Calculated properties

Task: estimate the r2SCAN+rVV10 result for HCl-covered rutile TiO2(110) (2.6 HCl/nm², initially bare) (1.15 nm² cell) (remark: from a provisional projection; sensitive to the slab's thickness).
Answer: average Cl–Ti ICOHP of added Cl bonded to 1 Ti -4.27 eV and average covalent bond order ICOBI between Cl and Ti for newly added Cl bonded to 1 Ti 0.87

Task: estimate the r2SCAN+rVV10 result for Cl-covered TiN(100) at a coverage of 11.2 Cl atoms/nm², starting from the clean surface (0.71 nm² cell) (remark: a rebuilt layer, which a real surface needn't reach; from a provisional projection).
Answer: average Cl–Ti ICOHP of added Cl bonded to 2 Ti -3.18 eV and average covalent bond order ICOBI between Cl and Ti for newly added Cl bonded to 2 Ti 0.54